DFT results

When interstitial Li in CoSi2 (Fm-3m) is calculated with DFT (r2SCAN), the Li Bader charge is 0.83 e, the magnetic moment on the Li atom is 0.0 Bohr magnetons, the defect relaxation volume is 4.7 Å³, the closest Li-Si contact is 2.39 Å and the closest Li-Co contact is 2.63 Å.

When Li (single atom) / free-standing pristine 1L 1T-ZrS2 (at its adsorption site) is calculated with r2SCAN+rVV10, the net Bader charge of Li is 0.91 e and the shortest Li–S distance d_min is 2.39 Å.

We ran DFT (r2SCAN) on Li_i in amorphous Zr2Al2O7 (q = +1 e, averaged over the simulation cells) (remark: a learned potential made the glass) and found that its Bader charge of Li in the initial state of the migration is 0.89 e, its initial-state total magnetic moment for migration is 0 Bohr magnetons, its distance from Li to its nearest atom at the start of migration is 1.89 Å and its deformation energy of the glass, initial site of the hop is 0.74 eV.

We ran r2SCAN+rVV10 on single Li atom on freestanding 1T-SnS2 monolayer with one S vacancy in the top S layer (adsorbed from above) and found that its net Bader charge of Li is 0.91 e, its m_Hirshfeld(Li) is 0.00 Bohr magnetons, its net magnetic moment (spin) is 1 Bohr magnetons and its shortest Li–S distance d_min is 2.34 Å.

When interstitial Li at the I1 stacking fault on (0001) in GaN (No. 186) (q = +1) is calculated with DFT (r2SCAN), the Bader charge of Li at the lowest-energy site in the fault is 0.84 e, the shortest interatomic distance from Li at its lowest-energy position in the fault is 1.908 Å, the QTAIM charge of Li at a site remote from the fault is 0.85 e and the Li nearest-neighbour distance far from the fault plane is 1.943 Å.

We ran r2SCAN+rVV10 on one Li atom on free-standing monolayer 1H-MoSe2 with two Se vacancies, one in each face and as close as they can be (where it lands) and found that its net Bader charge of Li is 0.92 e, its m_Hirshfeld(Li) is 0.01 Bohr magnetons, its net magnetic moment (spin) is 1 Bohr magnetons and its shortest Li–Mo distance d_min is 2.95 Å.

When one Li atom on suspended single-layer 1H-MoTe2 with two vertically aligned Te vacancies, one per face (at its adsorption site) is calculated with r2SCAN+rVV10, the net Bader charge of Li is 0.91 e, the m_Hirshfeld(Li) is 0.01 Bohr magnetons, the net magnetic moment (spin) is 1 Bohr magnetons and the shortest Li–Mo distance d_min is 2.95 Å.

We ran DFT (r2SCAN) on migration of the Li interstitial in Ta2N (No. 162) and found that its Bader charge on Li at the saddle point is 0.73 e, its Li magnetic moment at the saddle point is 0.0 Bohr magnetons, its relaxation volume at the saddle point is 9.2 Å³, its minimum Li-Ta distance at the transition state is 2.04 Å and its minimum Li-N distance at the transition state is 2.65 Å.

We ran DFT (r2SCAN) on Li_i in amorphous ZrSiO4 (q = +1 e, averaged over the simulation cells) (remark: a learned potential made the glass) and found that its Bader charge of Li in the initial state of the migration is 0.92 e, its initial-state total magnetic moment for migration is 0 Bohr magnetons, its distance from Li to its nearest atom at the start of migration is 1.96 Å and its deformation energy of the glass, initial site of the hop is 0.69 eV.

When an extra Li atom in amorphous Si3N4 (charge +1, mean over cells) is calculated with DFT (r2SCAN) (remark: a learned potential made the glass), the Q_Bader(Li) at the saddle point of the migration path is 0.86 e, the total magnetization at the diffusion saddle point is 0 Bohr magnetons, the nearest-neighbour distance of Li at the migration saddle point is 1.78 Å and the elastic strain energy of the glass network at the migration transition state is 0.86 eV.

We ran DFT (r2SCAN) on Li_i in amorphous Si2N2O (q = 0, average of the lowest-energy sites of the cells) (remark: a learned potential made the glass; an electronic state is unsure; the guest binds to a flaw of the glass in some cells; charge or spin leaves the guest in some cells) and found that its net Bader charge of Li is 0.92 e and its net magnetic moment (spin) is 1 Bohr magnetons.

When Li (single atom) / free-standing 1L h-BN with tetravacancy (1 N + 3 adjacent atoms missing) (at its adsorption site) is calculated with r2SCAN+rVV10, the net Bader charge of Li is 0.93 e, the m_Hirshfeld(Li) is 0.02 Bohr magnetons, the net magnetic moment (spin) is 1 Bohr magnetons and the shortest Li–N distance d_min is 2.05 Å.

We ran r2SCAN+rVV10 on one Li atom on a free-standing GaS monolayer missing one S atom from its upper face (adatom site after deposition from below) and found that its net Bader charge of Li is 0.92 e, its m_Hirshfeld(Li) is 0.00 Bohr magnetons, its net magnetic moment (spin) is 1 Bohr magnetons and its shortest Li–S distance d_min is 2.43 Å.

We ran DFT (r2SCAN) on interstitial Li in amorphous SiOCN containing 11% H (q = +1 e, averaged over the simulation cells) (remark: the glass is a bond-switching model) and found that its Bader charge of Li in the initial state of the migration is 0.93 e, its initial-state total magnetic moment for migration is 0 Bohr magnetons, its distance from Li to its nearest atom at the start of migration is 2.01 Å and its deformation energy of the glass, initial site of the hop is 0.46 eV.

We ran DFT (r2SCAN) on Li_i in amorphous Al3O3N (q = +1, average of the lowest-energy sites of the cells) (remark: a learned potential made the glass) and found that its net Bader charge of Li is 0.90 e and its net magnetic moment (spin) is 0 Bohr magnetons.

When migration of the Li interstitial in ZrN (No. 225) is calculated with DFT (r2SCAN), the Bader charge of Li in the lowest-energy configuration is 0.79 e, the μ(Li) in the lowest-energy state is 0.0 Bohr magnetons, the relaxation volume in the lowest-energy state is 7.5 Å³, the shortest Li–N interatomic distance in the most stable configuration is 1.92 Å and the shortest Li–Zr interatomic distance in the most stable configuration is 2.23 Å.

We ran DFT (r2SCAN) on vacancy-mediated Li diffusion in Ir (No. 225) (occupying the Ir lattice site, associated with a missing Ir atom) and found that its Bader charge on Li at the saddle point is 0.84 e, its Li magnetic moment at the saddle point is 0.0 Bohr magnetons, its relaxation volume at the saddle point is -5.9 Å³ and its minimum Li-Ir distance at the transition state is 2.37 Å.

We ran DFT (r2SCAN) on migration of the Li interstitial in WN (No. 221) and found that its Bader charge on Li at the saddle point is 0.77 e, its Li magnetic moment at the saddle point is 0.0 Bohr magnetons, its relaxation volume at the saddle point is 7.8 Å³, its minimum Li-W distance at the transition state is 2.03 Å and its minimum Li-N distance at the transition state is 2.12 Å.

When one Li atom on free-standing graphene with a six-atom hole (one ring) (where it lands) is calculated with r2SCAN+rVV10, the net Bader charge of Li is 0.91 e, the m_Hirshfeld(Li) is 0.04 Bohr magnetons, the net magnetic moment (spin) is 1 Bohr magnetons and the shortest Li–C distance d_min is 2.11 Å.

We ran r2SCAN (VASP) on Li on Al's site at the coherent twin boundary on (111) in Al (No. 225) and found that its Bader charge of Li at the site nearest the fault plane is 0.8 e, its d_min(Li–Al) at the site closest to the fault plane is 2.814 Å, its off-center displacement of Li at the site closest to the fault plane is 0.00 Å, its QTAIM charge of Li at a site remote from the fault is 0.8 e, its distance from Li to its nearest Al neighbor in the bulk-like region far from the fault is 2.808 Å and its off-center displacement of Li far from the fault is 0.00 Å.

When an extra Li atom in amorphous WO3 (charge +1, mean over cells) is calculated with DFT (r2SCAN) (remark: a learned potential made the glass), the Bader charge of Li in the initial state of the migration is 0.93 e, the initial-state total magnetic moment for migration is 0 Bohr magnetons, the distance from Li to its nearest atom at the start of migration is 1.91 Å and the deformation energy of the glass, initial site of the hop is -0.12 eV.

When Li_i in amorphous ZrO2 (q = +1, average of the lowest-energy sites of the cells) is calculated with DFT (r2SCAN) (remark: a learned potential made the glass), the net Bader charge of Li is 0.91 e and the net magnetic moment (spin) is 0 Bohr magnetons.

We ran DFT (r2SCAN) on an interstitial Li impurity in hydrogenated silicon carbonitride dielectric (amorphous SiCN:H, [H] = 39 at.%) (q = 0 e, averaged over the simulation cells) (remark: the glass is a bond-switching model; charge or spin leaves the guest in some cells) and found that its Bader charge of Li in the initial state of the migration is 0.89 e, its initial-state total magnetic moment for migration is 1 Bohr magnetons, its distance from Li to its nearest atom at the start of migration is 1.98 Å and its deformation energy of the glass, initial site of the hop is 2.62 eV.

We ran DFT (r2SCAN) on Li on Os's site at the I2 stacking fault on (0001) in Os (P63/mmc) and found that its Bader charge of Li at the site nearest the fault plane is 0.84 e, its d_min(Li–X) at the site nearest the fault plane, X = any neighboring atom is 2.732 Å, its QTAIM charge of Li at a site remote from the fault is 0.84 e, its Li nearest-neighbour distance far from the fault plane is 2.688 Å and its relaxation volume far from the fault is -1.6 Å³.